At the GGA-PBEsol level, the (11-20) In3 Se1 surface (space group R-3m, No. 166) (7.8 Å film) shows an electron work function of 4.01 eV. According to HSE, SnBiSe (space group P3m1) has a calculated electronic band gap of 0.21 eV. According to GGA-PBEsol, a Va(C)× center (site 3 of 3) in monoclinic V6C5 (space group C2/m, No. 12) (33-atom cell) has an average DOS within approximately ±0.4 eV of the Fermi level of 0.530 states/eV per atom. According to HSE, the (100) surface of Pb2HfRuO6 (space group I4/m) (5.6 Å film) (remark: doubtful: the run may have ended in a false, metastable or unconverged electronic or spin state) has an EA of 3.62 eV. As measured, Co1 Ni1 (Fm-3m) has an ordered moment of 1.8 μB (for Co, neutron diffraction). According to PBEsol+SOC, Co1 Ni1 (space group C2/m, No. 12) has an average DOS within approximately ±0.2 eV of the Fermi level of 1.086 states/eV per atom, a highest spin moment of any atom of 1.640 Bohr magnetons and a maximum absolute site-resolved orbital moment m_orb of 0.068 Bohr magnetons. According to rev-vdW-DF2, F6 In1 Pt1 (space group C2/m, No. 12) has an average volume per atom of 14.6 Å3/atom. At the r²SCAN level, the (101) Mo4 Rh5 Zn1 surface (space group P4/mmm, No. 123) (10.8 Å film) shows a ⟨d_NN⟩ of 2.607 Å, a slab thickness d between the centres of the outermost atoms of 10.26 Å and a shortest interatomic distance of 2.484 Å. At the MS-B86bl level, a nanosheet of Se4 Ta1 W1 (space group Pmma, No. 51) (1 layer) (remark: doubtful: it includes the strain energy of another functional's geometry) shows a formation enthalpy of -0.62 eV/atom. At the HSE level, a v(Zn)× center in Au1 Zn4 Zr1 (space group P6/mmm, No. 191) (36-atom cell) shows an average DOS within approximately ±0.4 eV of the Fermi level of 0.334 states/eV per atom. According to HSE, a Zn(Ga) center (site 3 of 4) in ordered Ga0.875Al0.125Sb (space group Amm2, No. 38) (1 in 14) has a calculated widest band gap in the vicinity of the Fermi level of 0.718 eV and a calculated E_gap (HOMO-LUMO) of 0.000 eV. At the r2SCAN+SOC level, a Ti(Nb) center in Nb1 S1 (space group P-3m1, No. 164) (1 in 18) shows an average DOS within approximately ±0.4 eV of the Fermi level of 0.606 states/eV per atom. At the HSE level, the (010) Ba2 Pd1 Sr3 surface (space group Immm, No. 71) (11.9 Å film) (remark: doubtful: it includes the strain energy of another functional's geometry) shows a surface energy σ of 0.35 J/m². According to LDA+U, I1 Np1 O1 (space group P4/nmm, No. 129) has a magnetic moment per atom of 1.33 μB per atom. At the rev-vdW-DF2 level, Ba3PbO4 (space group Amm2) (remark: doubtful: the cell and its end members may not have kept one structure) shows an enthalpy of mixing ΔH_mix from the Pbcm end members PbO and BaO of -35.04 meV atom⁻¹. In the lab, Zr (α (hcp), P63/mmc) shows a mean surface energy of 1.9 J/m². According to HSE, the (110) Zr surface (space group Fm-3m, No. 225) (11.0 Å film) (remark: doubtful: it includes the strain energy of another functional's geometry) has a surface energy σ of 1.72 J/m². At the GGA-PBEsol level, Ba1 Bi1 Br1 Ca1 (space group R-3m, No. 166) (remark: without LO-TO splitting) shows an ω_max(Γ) of 169 cm^-1.